mBJ run on Mg3N2 (P-3m1), -1.5% biaxial strain in the (11-20) plane finished: average electron effective mass = 0.27 m_0